HfZr2S6 in P-31m, on the lattice of HfTi2S6
functional: GW (G0W0@r2SCAN)
calculated Eg: 1.2 eV

Fe4 Ge4 Hf2 Nb1 in No. 71
functional: DFT-PBEsol
calculated Eg: 0.0 eV

InSiO3 in P-31m, -1% uniaxial strain along [1-100]
functional: GW (G0W0@r2SCAN)
calculated Eg: 4.2 eV

WMo3Se3Te5 in P3m1, +3% biaxial strain in the (0001) plane
functional: HSE03
calculated Eg: 0.0 eV